PBE predicts that Be2BiI (space group P3m1) (remark: doubtful: it includes the strain energy of another functional's geometry) has a formation energy of 0.25 eV/atom.

MACE-MPA-0 (machine-learned potential) predicts that AsSb6SiZr10 (space group P-31m, no. 162) has a bulk modulus of 127 GPa.